DFT-r2SCAN run on N at the Σ = 9 (221)[1-10] symmetric tilt grain boundary in bcc Mo, interstitial, 3.36 solute atoms per nm² finished: shortest N–Mo interatomic distance = 1.99 Å, Bader partial charge on the N solute = -1.45 e, grain boundary expansion relative to the clean boundary, measured along the boundary normal = 0.17 Å